Calculated properties

According to r²SCAN+rVV10, an isolated slab with 5 metal-atom layers built from bulk P21/c Hf₀.₅Zr₀.₅O₂ in the (111) orientation (Hf and Zr in alternate planes, with 4 × (O added as a peroxide) on each face per 49 Å² cell) (remark: not checked against measurements) has an interlayer separation Δz between cation planes 1 and 2 (plane 1 on the higher-vacuum-level side) of 2.850 Å, an interlayer separation Δz between cation planes 2 and 3 (plane 1 on the higher-vacuum-level side) of 2.839 Å, an interlayer separation Δz between cation planes 3 and 4 (plane 1 on the higher-vacuum-level side) of 2.839 Å and an interlayer separation Δz between cation planes 4 and 5 (plane 1 on the higher-vacuum-level side) of 2.837 Å.

At the r²SCAN+rVV10 level, a free-standing θ-Al₂O₃(010) slab (C2/m) with 3 cation layers (indexed on a 11.8 × 2.9 × 5.6 Å cell, bare) (remark: not checked against measurements; the film left that phase as it relaxed, and what it became depends on the search) shows a separation of cation layers 1 and 2 (layer 1 outermost, mean of the two faces) of 1.484 Å.

According to r²SCAN+rVV10, a slab model of the orthorhombic Pca21 HfO₂ (100) surface (free-standing, 4 cation layers) (polar axis c, bare) (remark: not checked against measurements) has a separation of cation layers 1 and 2 (layer 1 outermost, mean of the two faces) of 2.662 Å and a separation of cation layers 2 and 3 (layer 1 outermost, mean of the two faces) of 2.667 Å.

At the r²SCAN+rVV10 level, a free-standing (110) film of 8 cation layers cut from polar orthorhombic (Pca21) ZrO2 (polar axis c, at +3% biaxial strain, bare) (remark: not checked against measurements) shows a separation of cation layers 1 and 2 (layer 1 outermost, mean of the two faces) of 1.229 Å, a separation of cation layers 2 and 3 (layer 1 outermost, mean of the two faces) of 2.240 Å, a separation of cation layers 3 and 4 (layer 1 outermost, mean of the two faces) of 1.434 Å and a separation of cation layers 4 and 5 (layer 1 outermost, mean of the two faces) of 2.134 Å.

At the r²SCAN+rVV10 level, a free-standing (101)-cut membrane of rutile-structured TiO₂ (P42/mnm) comprising 10 cationic layers (bare) (remark: not checked against measurements) shows a separation of cation layers 1 and 2 (layer 1 outermost, mean of the two faces) of 2.352 Å, a separation of cation layers 2 and 3 (layer 1 outermost, mean of the two faces) of 2.556 Å, a separation of cation layers 3 and 4 (layer 1 outermost, mean of the two faces) of 2.440 Å, a separation of cation layers 4 and 5 (layer 1 outermost, mean of the two faces) of 2.510 Å and a separation of cation layers 5 and 6 (layer 1 outermost, mean of the two faces) of 2.456 Å.

According to r²SCAN+rVV10, a free-standing (100)-cut membrane of rutile-structured SnO₂ (P42/mnm) comprising 10 cationic layers (bare) (remark: not checked against measurements) has a separation of cation layers 1 and 2 (layer 1 outermost, mean of the two faces) of 2.404 Å, a separation of cation layers 2 and 3 (layer 1 outermost, mean of the two faces) of 2.378 Å, a separation of cation layers 3 and 4 (layer 1 outermost, mean of the two faces) of 2.378 Å, a separation of cation layers 4 and 5 (layer 1 outermost, mean of the two faces) of 2.378 Å and a separation of cation layers 5 and 6 (layer 1 outermost, mean of the two faces) of 2.378 Å.